formula  system  theory  remark  isotropic hyperfine coupling constant of ¹⁷⁷Hf [MHz]  dipolar ¹⁷⁷Hf hyperfine coupling constant T (A∥ = a$_{iso}$ + 2T) [MHz]
m-HfO$_2$  Cu$_{\mathrm{i}}$ center, charge +2, spin 1/2, about Ci symmetry, nucleus: Hf with 7 O at 2.04 to 2.20 Å, 2.96 Å from the atom with the most spin, mean of 2 alike  DD-PBE0 on HSE06 geometries  hardly checked against measurements for such a metal; the isotropic part lacks core polarization  -3.74  0.15